Calculated properties

Q: What does r²SCAN+rVV10 give for rhombohedral SrIrZn2 in R-3m, rhombohedral?
A: The density of states within about 0.2 eV of the Fermi energy is 0.546 states/eV per atom and the average v_F is 4.404 10⁵ m/s.

Q: What does r²SCAN+SOC give for the orthorhombic Pt3Au (110) surface in Pmmm, orthorhombic (9.1 Å thin film)?
A: The density of states within about 0.2 eV of the Fermi energy is 1.226 states/eV per atom.

Task: estimate the DFT-PBEsol result for the cubic Cr4AlTe8 (001) surface in F-43m, cubic (5.5 Å thin film).
Answer: density of states within about 0.2 eV of the Fermi energy 0.557 states/eV per atom, spin polarization near E_F 99.08 % and maximum local spin moment 2.872 μB

Task: estimate the DFT-PBEsol result for the (001) surface of Y2ZrAs3 in I4/mmm (16.8 Å film).
Answer: density of states within about 0.2 eV of the Fermi energy 0.350 states/eV per atom

Q: What does r²SCAN+rVV10 give for the (110) surface of V4W3Cr in P4/mmm (10.7 Å film)?
A: The density of states within about 0.2 eV of the Fermi energy is 0.897 states/eV per atom.

Q: What does r²SCAN+SOC give for hexagonal Sc6PtSe2 in P-62m, hexagonal?
A: The density of states within about 0.2 eV of the Fermi energy is 1.046 states/eV per atom.

Q: What does DFT-PBEsol give for the (101) surface of La4YGa5 in P4/mmm (14.4 Å film)?
A: The density of states within about 0.2 eV of the Fermi energy is 0.723 states/eV per atom.

Q: What does HISS give for the tetragonal NbRh8 (110) surface in I4/mmm, tetragonal (11.4 Å thin film)?
A: The density of states within about 0.2 eV of the Fermi energy is 0.778 states/eV per atom.

Q: What does hybrid DFT (HSE06) give for the rhombohedral Ag4Al3 (11-20) surface in R3m, rhombohedral (7.3 Å thin film) (remark: doubtful)?
A: The density of states within about 0.2 eV of the Fermi energy is 0.301 states/eV per atom.

Q: What does hybrid DFT (HSE06) give for the monoclinic La6GeTe5 (010) surface in C2/m, monoclinic (6.7 Å thin film)?
A: The density of states within about 0.2 eV of the Fermi energy is 0.383 states/eV per atom.

Task: estimate the AM05 result for rhombohedral Pd2NiAu in R-3m, rhombohedral.
Answer: density of states within about 0.2 eV of the Fermi energy 1.334 states/eV per atom, average v_F 2.548 10⁵ m/s, spin polarization near E_F -71.56 % and maximum local spin moment 0.874 μB

Q: What does HISS give for ZrAgAl in Cmcm?
A: The density of states within about 0.2 eV of the Fermi energy is 0.343 states/eV per atom.

Q: What does vdW-DF-C09 give for the tetragonal Nb3IrPt2 (110) surface in P4/mmm, tetragonal (6.0 Å thin film)?
A: The density of states within about 0.2 eV of the Fermi energy is 0.989 states/eV per atom.

Q: What does DFT (r2SCAN) give for the rhombohedral Co2Al5 (11-20) surface in R-3m, rhombohedral (6.9 Å thin film)?
A: The density of states within about 0.2 eV of the Fermi energy is 0.511 states/eV per atom, the spin polarization near E_F is -23.59 % and the maximum local spin moment is 1.544 μB.

Task: estimate the HISS result for the trigonal SrAgCu2Sb2 (10-10) surface in P-3m1, trigonal (3.8 Å thin film).
Answer: density of states within about 0.2 eV of the Fermi energy 0.326 states/eV per atom

Q: What does DFT-PBEsol give for the orthorhombic CaAuAl2 (001) surface in Cmcm, orthorhombic (3.5 Å thin film)?
A: The density of states within about 0.2 eV of the Fermi energy is 0.842 states/eV per atom.

Task: estimate the DFT (r2SCAN) result for the tetragonal InBi3Te4 (100) surface in I4/mmm, tetragonal (16.0 Å thin film) (remark: doubtful).
Answer: density of states within about 0.2 eV of the Fermi energy 0.457 states/eV per atom

Task: estimate the BLYP result for the tetragonal RhGa4 (001) surface in P-42_1c, tetragonal (9.7 Å thin film) (remark: doubtful).
Answer: density of states within about 0.2 eV of the Fermi energy 0.290 states/eV per atom

Q: What does AM05 give for tetragonal CoPtCu2 in I4/mmm, tetragonal?
A: The density of states within about 0.2 eV of the Fermi energy is 1.508 states/eV per atom, the average v_F is 2.192 10⁵ m/s, the spin polarization near E_F is -75.15 % and the maximum local spin moment is 1.742 μB.

Task: estimate the DFT (LDA) result for the (100) surface of PdAu2Zn6 in C2/m (8.3 Å film) (remark: doubtful).
Answer: density of states within about 0.2 eV of the Fermi energy 0.366 states/eV per atom

Q: What does DFT (r2SCAN) give for the (11-20) surface of La2CuSi in R3m (4.2 Å film)?
A: The density of states within about 0.2 eV of the Fermi energy is 0.857 states/eV per atom.

Task: estimate the MS-PBEl result for the tetragonal ThOsSi3 (100) surface in I4mm, tetragonal (6.3 Å thin film).
Answer: density of states within about 0.2 eV of the Fermi energy 0.342 states/eV per atom

Q: What does DFT (r2SCAN) give for tetragonal CaCoMnGe2 in I-4m2, tetragonal (remark: doubtful)?
A: The density of states within about 0.2 eV of the Fermi energy is 0.332 states/eV per atom, the spin polarization near E_F is -0.41 % and the maximum local spin moment is 3.212 μB.

Q: What does hybrid DFT (HSE06) give for the trigonal Hf3NbC2Si2 (11-20) surface in P3m1, trigonal (8.0 Å thin film)?
A: The density of states within about 0.2 eV of the Fermi energy is 0.271 states/eV per atom.